Simulation summary

1. C₁₂H₂₄P₂Te₂ in No. 2: vdW-DF-cx (remark: doubtful: it includes the strain energy of another functional's geometry) formation energy -0.02 eV/atom
2. CrPt3 in I4/mmm: mBEEF (remark: doubtful: it includes the strain energy of another functional's geometry) formation energy -0.34 eV/atom
3. C₄H₄N₆O₅ in No. 14: rVV10 formation energy -0.20 eV/atom
4. divanadium phosphide in No. 62: r2SCAN formation energy -0.86 eV/atom
5. Ga₂CaSb in No. 123: r2SCAN formation energy -0.38 eV/atom
6. Si2H7NS in Cc: r2SCAN+rVV10+SOC (remark: doubtful: it includes the strain energy of another functional's geometry) formation energy -0.24 eV/atom
7. HgSbSe₂I in No. 12: HSE06 formation energy -0.31 eV/atom
8. NbTaS₄ in No. 1: r2SCAN+D3(BJ) formation energy -1.27 eV/atom
9. VTiZrSe₆ in No. 8: HSE06+D3(BJ) formation energy -1.18 eV/atom
10. ZnCa in No. 221: r2SCAN formation energy -0.22 eV/atom
11. PdNaCsSe₂ in No. 44: HSE06 formation energy -0.92 eV/atom
12. AlRhNbLi in No. 216: rSCAN formation energy -0.60 eV/atom
13. Ir₃MoNb₄ in No. 139: PET-OMat-S (machine-learned potential) formation energy -0.27 eV/atom
14. Rh₂CoSe₂S₂ in No. 74: r2SCAN formation energy -0.46 eV/atom
15. CrMg₃O₆ in No. 146: r2SCAN formation energy -2.38 eV/atom
16. GaMo in No. 221: WC (remark: doubtful: it includes the strain energy of another functional's geometry) formation energy 0.15 eV/atom
17. VSn₂Se₅Te in No. 156: LDA (remark: doubtful: it includes the strain energy of another functional's geometry) formation energy -0.33 eV/atom
18. CdZn3S3Se in Amm2: PET-MAD-S 1.6 (machine-learned potential) formation energy -0.90 eV/atom
19. Cd₂KBO₃F₂ in No. 155: SevenNet-l3i5 (machine-learned potential) formation energy -1.96 eV/atom
20. Sn₂Rh in No. 62: BEEF-vdW (remark: doubtful: it includes the strain energy of another functional's geometry) formation energy -0.25 eV/atom
21. Pb2Sn3HgTe6 in C2/m: PBEsol formation energy -0.26 eV/atom
22. GaInBi₂C₂O₂ in No. 156: PBEsol formation energy 0.05 eV/atom
23. Al₂K₂S₃Te in No. 5: PBEsol formation energy -1.12 eV/atom
24. Ru₄Si₃Ge in No. 146: HSE06 formation energy -0.75 eV/atom